Crystal	Symmetry	Case	expt.	Functional	Remark	Result
Pt1 Si2	#64	-	-	HSE	-	theoretical electronic band gap 0.00 eV
CoN	F-43m	at 3 GPa	-	MACE-MPA-0 (machine-learned potential)	-	volume 9.3 A^3/atom
In1 Lu1 O8 Ta2	#8	-	-	r2SCAN+D3(BJ)-ATM	doubtful: it includes the strain energy of another functional's geometry	ΔE_f -3.02 eV per atom
Al2 Ga1 Sb3	#119	-	-	PET-OMat-S (machine-learned potential)	without LO-TO splitting	highest optical phonon frequency at Γ 329 cm⁻¹
Ag2HgSiSe3Te	Cm	-0.75% biaxial strain in the (001) plane	-	PET-OMat-S (machine-learned potential)	-	energy relative to the unstrained structure 0.377 meV atom⁻¹; mean in-plane normal stress in the tension-positive convention -0.308 GPa
Cs2Sr2PBi	P4mm	+3% biaxial strain in the (100) plane	-	HSE	-	theoretical electronic band gap 1.29 eV
lead(II,IV) oxide	#55	-	Pb3O4 (tetragonal, P42/mbc): formation enthalpy -734.7 kJ/mol, or -1.088 eV/atom (298 K)	GGA-PBEsol	-	ΔE_f -1.04 eV per atom
Mo2O2I7Br	P1	-	-	rVV10	-	volume 30.3 A^3/atom
O3 Ti1	#182	lattice fixed to that of IrO3	-	LDA+U	doubtful: the run may have ended in a false, metastable or unconverged electronic or spin state	total magnetic moment per atom 0.00 μB/atom
Ga1 In1 O7 Zn4	#194	under biaxial strain of -1.2% in the (11-20) plane	-	HSE	-	theoretical minimum direct band gap 2.813 eV
Ir1 Ti5	#65	-	-	GGA-PBEsol	-	ΔE_f -0.36 eV per atom
Mg1 P1 Tl1	#129	-	-	r²SCAN	-	volume 24.0 A^3/atom
Cr1 O8 Sn2 Ti1	#71	-	-	HSE	-	total magnetic moment per atom 0.17 μB/atom
Cu5 Ga1	#65	-	-	GGA-PBEsol	-	ΔE_f -0.08 eV per atom
Cu1 K5 O2 Te1	#123	-	-	GW (G0W0@HSE06)	-	theoretical electronic band gap 2.88 eV
Ba1 N2 O2 Sr4	#12	-	-	r2SCAN+D3(BJ)	-	electron band mass 0.36 m_0